With DFT (r2SCAN), we obtain for Ba<sub>3</sub>Lu<sub>2</sub>UO<sub>9</sub> (P-3m1) an electron mass parallel to the c-axis of 33 m_e. Calculations on Na3NiO3 (P-1) with r2SCAN+U yield an electron mass parallel to the b-axis of 18 m_e. With r2SCAN+rVV10, we obtain for CsTlSnS<sub>3</sub> (P-1) an electron effective mass m<sub>e</sub>* at 10° from a of 1.0 m_e, an electron effective mass at 18° from [01−1] of 1.1 m_e and an electron effective mass at 8° from [1−1−1] of 2.5 m_e. With DFT (r2SCAN), we obtain for Rb<sub>2</sub>Mg(SeO<sub>4</sub>)<sub>2</sub>·6H<sub>2</sub>O (P2<sub>1</sub>/c) an electron effective mass m<sub>e</sub>* along the a direction of 0.61 m_e, an out-of-plane (⊥ ab) electron effective mass m* of 0.64 m_e and an electron mass parallel to the b-axis of 0.66 m_e. Calculations on Sb<sub>2</sub>SiTe<sub>4</sub> (R-3m) with r2SCAN+rVV10 yield an electron mass m* in the basal (ab) plane of 0.11 m_e and an electron mass parallel to the c-axis of 0.45 m_e. Calculations on Sr2CuO2Br2 (I4/mmm) with r2SCAN+rVV10 yield an electron mass m* in the basal (ab) plane of 0.75 m_e. Calculations on Ca(BF<sub>4</sub>)<sub>2</sub> (C2/m) with r2SCAN+rVV10 yield an effective mass of conduction electrons along a direction inclined 8° to the reciprocal lattice vector a* of 4.2 m_e, an electron mass parallel to the b-axis of 5.2 m_e and an effective mass of electrons at an angle of 8° to the crystallographic c axis of 6.3 m_e. Calculations on Ba(OH)Br·2H2O (P4/nmm) with r2SCAN+rVV10 yield an electron mass m* in the basal (ab) plane of 0.47 m_e and an electron mass parallel to the c-axis of 5.8 m_e. With DFT (r2SCAN), we obtain for UNp4S10 (I4/m) an electron mass m* in the basal (ab) plane of 8.2 m_e and an electron mass parallel to the c-axis of 6.8 m_e. Calculations on MnSnF6 (R-3) with r2SCAN+U yield an electron mass m* in the basal (ab) plane of 0.65 m_e and an electron mass parallel to the c-axis of 0.60 m_e. With r2SCAN+rVV10, we obtain for Rb<sub>3</sub>Ag<sub>2</sub>Cl<sub>5</sub> (Immm) an electron mass parallel to the b-axis of 0.45 m_e, an electron effective mass m<sub>e</sub>* along the a direction of 0.46 m_e and an electron mass parallel to the c-axis of 0.60 m_e. With r2SCAN+U, we obtain for KFe(SeO4)2 (R-3) an electron mass m* in the basal (ab) plane of 9.6 m_e.